Calculated properties

formula	symmetry	case	functional	remark	mean outward shift of the defect site's first shell of neighbours [Å]	largest shift of a host atom [Å]
FeCuIr4Se8	F-43m, cubic	neutral iron-on-iridium antisite (Fe_Ir), 28 atoms per supercell	PBE	not the ground state	-0.049	0.086